Computed values

Within PBE0-D3(BJ) on r²SCAN+rVV10 geometries, one Ar atom in amorphous-phase Al2SiO5 (lowest-energy interstitial site of one cell, centre 2.46 Å from the nearest pristine host atom, shortest contact with the host Ar···O 2.73 Å) (remark: not checked against measurements; a learned potential made the glass) is found to have a gas insertion energy E_ins (w.r.t. the free gas, negative for binding) of 0.34 eV.
Bis(acetylacetonato)dicarbonylruthenium adsorbed on a full inhibitor layer of (dimethylamino)trimethylsilane (bound by SiMe3(NMe2) + H* → SiC3H9* + C2H7N; 2.8 per nm²) on amorphous SiO2 surface with an OH density of 4.1 nm⁻² (10 Pa gas pressure, 1.45 nm² cell) was studied in transition-state theory on r²SCAN+rVV10 (remark: not checked against measurements; one patch of a glass that a learned potential made; the slab has a lower form; with estimated vibrations), where its log10 θ_eq of the intact molecule at 250 °C, neglecting reactions equals -7.9.
Within r²SCAN+rVV10, HfCl4/m-ZrO2(-111), hydroxylated (terminal OH: 2.3 nm⁻², bridging OH: 2.3 nm⁻², H2O: 2.3 nm⁻²) (undissociated, 0.75 molecules/nm²) (remark: not checked against measurements; a bond of the surface opens) is found to have an adsorption energy, defined as E(adsorbate/surface) − E(surface) − E(free adsorbate) of -2.91 eV.
Within r²SCAN with semicore states, an In atom (bonded to 6 O at 2.06 to 2.42 Å) in amorphous In-Ga-Zn-O (In:Ga:Zn = 4:1:1) (defect-free quenched configuration #3) (remark: such values missed their lab check, which had only other elements; a learned potential made the glass) is found to have a nuclear quadrupole interaction constant C_Q(¹¹⁵In) of 357 MHz.
P_i in zeta-diniobium pentoxide (dopant-favourable growth limit, μ_P − μ_P(elemental) = -1 eV) was studied in r²SCAN with HSE06 band edges (remark: a lower state may be missing; an unsure finite-size correction; not checked against measurements), where its formation energy at the VBM for charge state +5 equals -13.40 eV and its defect formation energy at mid-gap equals -3.25 eV.
Within non-spin-polarized r²SCAN+rVV10//rev-vdW-DF2, the reaction CH3C(C)NCHCHN* → CH3CC* + NCHCHN* on NiAl(110) (remark: the same calculation in rev-vdW-DF2 missed its lab check; these minima needn't be the lowest) is found to have a forward activation energy from the local minimum immediately preceding the transition state of 0.456 eV and a reverse activation barrier from the local minimum immediately after the transition state of 0.868 eV.
Within HSE06, the (Vac_O–Vac_O) defect complex in zircon-type hafnium(IV) silicate (charge -1, spin 1/2, about C1 symmetry, nucleus: Si with 3 O at 1.69 to 1.70 Å, 3.02 Å from the atom with the most spin) (remark: this charge is never the stable one; the isotropic part lacks core polarization) is found to have an eigenvalue of A(²⁹Si) closest to zero of 65.7 MHz, an intermediate-magnitude principal value of the ²⁹Si hyperfine tensor of 79.5 MHz and a largest-magnitude principal component of A(²⁹Si) of 86.3 MHz.
Within LAK, a TiN(001)/a-HfO2/TiN(001) stack with 5.2 additional O atoms per nm² (interface number 1) (remark: one small model of the interface; the same calculation in HSE06 failed its lab check on electron barriers) is found to have a Φ_B,p at the metal/oxide interface of 2.15 eV.
Within RPBE//r²SCAN+rVV10, the reaction O-H* + InEt3 → O-InEt2* + C2H6 (first ligand exchange) on hydroxylated β-Ga2O3 substrate, (010) face, OH site density 5.8 nm^-2 (terminal) and 5.8 nm^-2 (bridging) (in-plane supercell area 1.37 nm²) (remark: not checked against measurements) is found to have a binding energy before reaction (negative if bound) of 0.46 eV, an overall reaction energy, from separated reactants to separated products of -0.98 eV, a reaction energy ΔE, separated reactants → separated products, at the most favorable site found of -1.19 eV, a product-complex energy relative to the separated reactants (products adsorbed, not yet desorbed) of -0.70 eV and an E_des of the gaseous product of -0.28 eV.
Within RPBE, tungsten silicide (I4/mmm) (C11b phase, (110) equibiaxial tensile strain, relaxed along the plane normal) (remark: not checked against measurements; in r2SCAN an instability sets in before the peak) is found to have an ideal biaxial strength (first maximum of the true stress) of 32.7 GPa and a biaxial engineering strain at peak stress of 14 %.
the Ni–Cs pair (neutral atoms, isolated) (pair potential normalized to the Coulomb repulsion of the bare nuclei, lowest electronic state obtained) was studied in scalar-relativistic r²SCAN (remark: not checked against measurements), where its ratio of the interatomic potential to the unscreened nuclear Coulomb repulsion at 0.7 Å equals 0.0224, its ratio of the interatomic potential to the unscreened nuclear Coulomb repulsion at 0.8 Å equals 0.0153, its ratio of the interatomic potential to the unscreened nuclear Coulomb repulsion at 0.9 Å equals 0.0103, its ratio of the interatomic potential to the unscreened nuclear Coulomb repulsion at 1 Å equals 0.00692, its ratio of the interatomic potential to the unscreened nuclear Coulomb repulsion at 1.1 Å equals 0.00467 and its ratio of the interatomic potential to the unscreened nuclear Coulomb repulsion at 1.2 Å equals 0.00316.
Within HSE06 on r²SCAN geometries, an In atom (with a share of the trapped electrons; neighbours O at 2.13, 2.14 and 2.29 Å; nearest metal In at 2.92 Å; 2.65 Å from the defect) at interstitial H (charge -1; as a hydroxyl; nearest metals Zn at 2.4 Å, Ga at 2.6 Å, In at 2.6 Å, In at 2.7 Å and Ga at 2.9 Å) in low-density a-InGaZnO4 model with ρ = 5.24 g·cm⁻³ (remark: such values missed their lab check, which had only other elements; a learned potential made the glass; metals trap two of the electrons, and in HSE06 such forms are almost never as stable as charge +1) is found to have a nuclear quadrupole interaction constant C_Q(¹¹⁵In) of 497 MHz and an electric field gradient asymmetry parameter of 0.45.
Within RPBE on rescaled r²SCAN geometries, cleavage along a (111) plane decorated with H interstitials in aluminium (Fm-3m) (H areal density 7.26 nm⁻², i.e. 1 per 2 in-plane primitive cells, uncharged cell, interlayer spacing 2.30 Å at the cut) (remark: not checked against measurements) is found to have a Griffith work of fracture after relaxation (both fracture surfaces together) of 0.906 J m⁻².
the gas-phase reaction InF3 → InF2 + F was studied in ωB97M(2)//PBE0-D3(BJ) (remark: not checked against measurements), where its BDE_298 equals 424.4 kJ mol⁻¹.
An O atom (neighbours Zn at 1.87 Å (which has 2 O), Zn at 2.01 Å (4 O), Zn at 2.05 Å (4 O), Zn at 2.12 Å (4 O); 3.01 Å from the defect) at an O vacancy (charge +1; the missing O was bonded to 4 Zn; nearest metals Zn at 1.7 Å, Zn at 1.9 Å, Zn at 2.1 Å, Zn at 2.5 Å and Zn at 3.4 Å) in amorphous GaZnO_x (Ga/Zn = 1/5) was studied in LAK on r²SCAN geometries (remark: not checked against measurements; a learned potential made the glass; this form is never the stable one in HSE06), where its ¹⁷O isotropic hfcc equals -21.5 MHz, its ¹⁷O hyperfine principal value (smallest in magnitude) equals -11.8 MHz, its principal ¹⁷O HFCC (middle in magnitude) equals -12.2 MHz and its largest-magnitude principal value of the ¹⁷O hyperfine tensor equals -40.3 MHz.
Within r²SCAN+rVV10, Cl2 on amorphous HfO2 with 6.7 OH/nm² (undissociated, 0.84 molecules/nm²) (remark: one small patch, and a learned potential made the glass) is found to have a shortest Cl_ads–Hf_surf bond distance of 3.31 angstrom, a shortest H-bond distance r(H···Cl), surface O-H donor of 2.52 angstrom and a largest-magnitude change in Cl-Cl bond length on adsorption (signed) of 0.117 angstrom.